Computed values

formula; space group; system; theory; remark; log10 of the vacancy concentration per host atom required to trap 50% of the Ar at 100 °C; log10 of the vacancy concentration per host atom required to trap 50% of the Ar at 400 °C; log10 of the vacancy concentration per host atom required to trap 50% of the Ar at 800 °C
tantalum(IV) carbide; Fm3̄m, No. 225; Ar at a vacancy trap on the Ta sublattice; r2SCAN+rVV10 on rescaled r2SCAN geometries; "not checked against measurements; the small cell strains the interstitial, raising its energy"; -83.1; -45.5; -28.1
elemental ruthenium; P6₃/mmc, No. 194; one argon atom captured by a single vacancy; r2SCAN+rVV10 on rescaled r2SCAN geometries; "not checked against measurements; the small cell strains the interstitial, raising its energy"; -112.4; -62.8; -39.8
Ru₂Al₃; I4/mmm, No. 139; Ar at a vacancy trap on the Ru sublattice; r2SCAN; "not checked against measurements; the small cell strains the interstitial, raising its energy"; -68.2; -38.2; -24.4